Calculated properties

a-InGaZnO<sub>4</sub> cooled at a rate of 3 × 10¹² K/s, In atom (bonded to 5 O; 3.74 Å from the defect) at interstitial H (charge -1; as H on metal; nearest metals In at 1.7 Å, Zn at 2.5 Å, Ga at 2.7 Å, Ga at 2.7 Å and Ga at 3.6 Å) / DFT-r2SCAN (remark: such values missed their lab check, which had only other elements; a learned potential made the glass; usually not the lowest form at this charge; includes a lasting rearrangement of the glass) / C_Q(¹¹⁵In) 300 MHz / asymmetry parameter η of the electric field gradient tensor 0.53
OH-terminated amorphous SiO<sub>2</sub> (4.1 OH nm⁻²), reaction O-H* + HfCp(NMe2)3 → O-Hf(C5H5)(NMe2)2* + HNMe2 (HfCp(NMe2)3 = (cyclopentadienyl)tris(dimethylamido)hafnium) at a full inhibitor layer of methanesulfonic acid (bound by MeSO3H + OH* → CH3SO3* + H2O; 3.4 per nm²), less one molecule per cell,, cell footprint 1.45 nm², gas pressure set to 10 Pa / transition-state theory on HSE06-D3(BJ)//r2SCAN+rVV10 (remark: not checked against measurements; a spectator ligand has slipped on or left its metal; an unconfirmed saddle; one patch of a glass that a learned potential made; the slab has a lower form; with estimated vibrations) / log10(net TOF / s⁻¹) at 150 °C, without competing reactions -5.0 / log10(net TOF / s⁻¹) at 250 °C, without competing reactions -5.2 / log10(net TOF / s⁻¹) at 350 °C, without competing reactions -5.3